Computed values

compound & symmetry & case & method & remark & result & measured \\
\hline
K2Cd2O3 & P21/c & - & r2SCAN + spin-orbit coupling & The undoped crystal's own electrons and holes change the coefficient by 10 μV/K or more up to 10¹⁸ per cm³ at 900 K, and the second set's often at heavier doping and lower temperature too. Those values hang on the gap, and on giving electrons and holes the same relaxation time. r2SCAN usually makes a gap too narrow. HSE06 gives these bands a gap of 1.93 eV & intrinsic conductivity normalised by the relaxation time τ at 600 K 0.00020 ×10¹⁸ per Ω m s; intrinsic conductivity normalised by the relaxation time τ at 900 K 0.014 ×10¹⁸ per Ω m s & - \\
Ba6TeS5 & C2/m & absolute temperature 600 K & r2SCAN+rVV10 & - & κ_ph ∥ a 1.6 W/(m K); LTC along the b-axis 1.5 W/(m K); c-axis lattice thermal conductivity 1.7 W/(m K) & - \\
Cu2HgGeSeS3 & Cm & - & DFT-r2SCAN & - & √⟨u²⟩ per Cartesian component for Cu at 298 K 0.133 Å; √⟨u²⟩ per Cartesian component for Hg at 298 K 0.146 Å; √⟨u²⟩ per Cartesian component for Ge at 298 K 0.091 Å; √⟨u²⟩ per Cartesian component for Se at 298 K 0.102 Å; √⟨u²⟩ per Cartesian component for S at 298 K 0.102 Å & - \\
NaCl·2H2O & P21/c & holes & r2SCAN + spin-orbit coupling & The holes are so heavy that they may hop rather than move in bands, which the calculation assumes & S at carrier concentration 1e+18 cm⁻³ and T = 900 K 886 μV K⁻¹; S at carrier concentration 1e+19 cm⁻³ and T = 900 K 687 μV K⁻¹; S at carrier concentration 1e+20 cm⁻³ and T = 900 K 489 μV K⁻¹; S at carrier concentration 1e+21 cm⁻³ and T = 900 K 291 μV K⁻¹ & - \\
zirconium titanate & I41/a & - & DFT-r2SCAN & - & ε_inf 5.51; ionic part of the relative permittivity 24.4; refractive index 2.35; birefringence 0.185; optical reflectivity at photon energies below E_g 0.162; electronic polarizability α_e 9.25 Å³ per formula unit & ZrTiO4 (Pbcn): refractive index 2.2 (film, at 500 nm) \\
MgMn2O4 & Imma & at 600 K & r2SCAN+U & - & median phonon mean free path for heat conduction 27 nm; median group velocity v_g of the heat carriers 3.8 km/s; median relaxation time of heat-carrying phonons 6.3 ps & - \\
TlNdS2 & R-3m & electrons & r2SCAN + spin-orbit coupling & - & (PF/τ)_max (300 K) 26 ×10¹⁰ W/(m K² s); (PF/τ)_max (600 K) 53 ×10¹⁰ W/(m K² s); (PF/τ)_max (900 K) 82 ×10¹⁰ W/(m K² s) & - \\
CdAsP & I212121 & absolute temperature 300 K & DFT-r2SCAN & - & lattice thermal conductivity (k_L) 4.2 W/(m K); k_L (no isotope scattering) 4.3 W/(m K); lattice thermal conductivity including grain-boundary scattering (100 nm grains) 2.4 W/(m K); lattice thermal diffusivity 2.6 mm²/s; C_V per unit volume 1.60 MJ/(m³ K); C_v-weighted anharmonic phonon linewidth as % of frequency 1.6 & - \\
CuZrTiO5 & P212121 & at 300 K & DFT-r2SCAN & - & 100 × F_cubic/F_harmonic at classical thermal displacements 15; 100 × τ_4ph⁻¹/τ_total⁻¹ for heat-carrying modes 6; percentage of lattice thermal conductivity from wave-like tunnelling 23 & - \\
CuTaO3 & Pnma & - & r2SCAN + spin-orbit coupling & The undoped crystal's own electrons and holes change the coefficient by 10 μV/K or more up to 10¹⁸ per cm³ at 600 K and up to 10²⁰ at 900 K, and the second set's often at heavier doping and lower temperature too. Those values, of which some even have their sign reversed, hang on the gap, and on giving electrons and holes the same relaxation time. r2SCAN usually makes a gap too narrow. HSE06 gives these bands a gap of 2.03 eV; The holes are so heavy that they may hop rather than move in bands, which the calculation assumes & intrinsic carrier density at 600 K 1.6e+17 cm⁻³; intrinsic carrier density at 900 K 5.5e+18 cm⁻³ & - \\
Ba2SiO2S2 & P21/m & - & DFT-r2SCAN & - & mass-specific isochoric heat capacity at 298 K 0.363 J g⁻¹ K⁻¹ & - \\
ferrous pseudobrookite (FeTi2O5) & - & - & DFT-HSE06 & - & ε_inf 5.06; refractive index 2.25; birefringence 0.100; optical reflectivity at photon energies below E_g 0.148; electronic polarizability α_e 12.8 Å³ per formula unit & - \\